Simulation summary

At the r2SCAN level, Ti<sub>2</sub>V<sub>2</sub>Rh in No. 139 shows a shortest V–V distance of 2.56 Å and a NN Ti–Rh separation of 2.68 Å. At the r2SCAN level, Y<sub>2</sub>Ir<sub>9</sub>B<sub>6</sub> in No. 191 shows a ρλ along the worst axis of 21.2 ×10⁻¹⁶ Ω m². At the r2SCAN level, La<sub>2</sub>Au<sub>4</sub>AlSi<sub>3</sub> in No. 115 shows a NN Au–Si separation of 2.49 Å, a NN Au–Al separation of 2.56 Å and a NN La–Si separation of 3.29 Å. According to r²SCAN+SOC, LaIn(AsO<sub>4</sub>)<sub>2</sub> in No. 82 has a r²SCAN bandgap including SOC of 2.65 eV. According to r2SCAN, NaRhGeO<sub>4</sub> in No. 74 has a 4d-projected electron count per Rh site in the occupied bands of 7.3, a centroid of the occupied Rh 4d PDOS (E<sub>VBM</sub> = 0) of -1.92 eV, a 4s-projected electron count per Ge site in the occupied bands of 0.7, a centroid of the occupied Ge 4s PDOS (E<sub>VBM</sub> = 0) of -8.25 eV, a 4p-projected electron count per Ge site in the occupied bands of 0.9 and a centroid of the occupied Ge 4p PDOS (E<sub>VBM</sub> = 0) of -5.75 eV. At the r2SCAN level, Mn<sub>2</sub>Ir<sub>6</sub>B in No. 225 shows a volume of 13.6 Å³/atom. According to r2SCAN, Hf<sub>6</sub>AuGa in No. 200 has a volume of 20.1 Å³/atom. According to r2SCAN, Mn<sub>4</sub>NiAuN<sub>2</sub> in No. 187 has a volume of 11.9 Å³/atom.